DFT results

When a neutral vacant Au site in AuAg4Ga (space group #38) (36 atoms/cell) is calculated with r2SCAN, the near-Fermi-level density of states (DOS, window half-width ≈ 0.4 eV) is 0.264 states/eV per atom.
When S incorporated on the N sublattice (next to 3 Hf and 3 Nb) in HfTiNbN3 (space group #156) (substituted fraction x = 1/27) is calculated with HSE06 (remark: doubtful: the result may have an error that comes from the set-up or the analysis), the near-Fermi-level density of states (DOS, window half-width ≈ 0.4 eV) is 0.318 states/eV per atom.